Simulation summary

At the r2SCAN+rVV10 level, adsorbed CH4 on clean TaC(100) (non-dissociative adsorption, θ = 0.78 nm⁻²) shows a d_min(H_ads···Ta_surf), nonbonded of 2.73 Å and a largest-magnitude change in C-H bond length on adsorption (signed) of 0.005 Å.